NiPt3Mn4 (space group P4/mmm) | DFT-HSE06 | formation energy per atom: -0.7 eV/atom
Cu6TaTi2 (space group P6/mmm) | optB88-vdW (remark: doubtful: it includes the strain energy of another functional's geometry) | formation energy per atom: -0.1 eV/atom
B4CO4 (space group I-4) | DFT-r2SCAN | formation energy per atom: -1.9 eV/atom
Bi3Ni4PTe4 (space group P3m1) | rVV10 | formation energy per atom: -0.1 eV/atom
AlNiMo (space group P-6m2) | DFT-r2SCAN (remark: doubtful) | formation energy per atom: -0.1 eV/atom
BaAuNaTeSe (space group P2) | DFT (LDA) (remark: doubtful: it includes the strain energy of another functional's geometry) | formation energy per atom: -1.0 eV/atom
cesium cyanide (CsCN) (space group Pmmn) | r2SCAN+D3(BJ)-ATM | formation energy per atom: -0.4 eV/atom; vs lab value: CsCN (Pm-3m): formation enthalpy = -27 kcal/mol (298 K)
Mn3Ti2La (space group P4/mmm) | MACE-MPA-0 (machine-learned potential) | formation energy per atom: 0.0 eV/atom
Ti4C2PSe (space group P-6m2) | DFT-HSE06 (remark: doubtful: it includes the strain energy of another functional's geometry) | formation energy per atom: -1.2 eV/atom
ordered Zr2Si0.5Ge0.5 (space group Imma) | DFT-HSE06 | formation energy per atom: -0.7 eV/atom
CoFe3B2 (space group Fmm2) | SCAN (remark: doubtful: it includes the strain energy of another functional's geometry) | formation energy per atom: -0.3 eV/atom
LiSrO2 (space group P4/mmm) | r2SCAN+D3(BJ)-ATM | formation energy per atom: -2.1 eV/atom
IrNiSb (space group P4/nmm) | DFT-HSE06 | formation energy per atom: -0.1 eV/atom
ScRb3Cl6 (space group R-3) | DFT-HSE06 | formation energy per atom: -2.2 eV/atom
Li6NI3 (space group P-3m1) | DFT-r2SCAN | formation energy per atom: -1.1 eV/atom
AlPd3 (space group I4/mmm) | DFT-HSE06 (remark: doubtful: it includes the strain energy of another functional's geometry) | formation energy per atom: -0.8 eV/atom